{"formula": "gas-phase formation of SiCl2I2 and H2 from SiHClI2 and HCl by protonolysis", "xc": "ωB97M-V//ωB97X-D3(BJ)", "remark": "this method missed its lab check on activation energies", "ΔH‡(298 K) relative to separated reactants on the singlet surface [kJ/mol]": 172.3}
{"formula": "transition state of the gas-phase ligand exchange MoH2(EtCp)2 + AlH3 → MoH3(EtCp) + AlH2(EtCp)", "case": "reaction in the triplet state", "xc": "ωB97X-D3(BJ)", "sum of atomic spin populations over the first reactant": 1.93}
{"formula": "wurtzite gallium nitride", "sg": "P63mc", "case": "Al at the Ga position next to Cd at the Ga position, charge 0, spin 1/2, about Cs symmetry, nucleus: Ga with 4 N at 1.94 to 1.95 Å, 1.95 Å from the atom with the most spin", "xc": "PBEsol on HSE06 geometries", "remark": "the isotropic part lacks core polarization", "isotropic hf interaction constant a of ⁶⁹Ga [MHz]": -44.1, "Ga-69 dipolar hyperfine constant A_dip (A∥ = A_iso + 2A_dip) [MHz]": 1.72}
{"formula": "initially bare α-MoO3(010) slab carrying 10.8 adsorbed HCl per nm²", "case": "removal of one surface atom as H2O(g), surface area of 1.29 nm² per cell", "xc": "r2SCAN+rVV10", "remark": "not checked against measurements; a rebuilt layer, which a real surface needn't reach; an upper bound; the slab may be too thin", "removal energy of the most easily removed site found, with surface species providing any ligands [eV]": 0.68}